{"compound": "CaAg₂S₂", "space_group": "I4₁/amd", "method": "PET-OMAD-S (machine-learned potential)", "ΔEf [eV per atom]": -0.87}